Calculated properties

Task: estimate the PBE0-D3(BJ)//ωB97X-D3(BJ) result for CF3⁻ formation from gaseous Mn(CF3)(CO)5 by electron-induced ion-pair dissociation, leaving Mn(CO)5⁺ (remark: not checked against measurements).
Answer: thermochemical threshold energy at 0 K 8.26 eV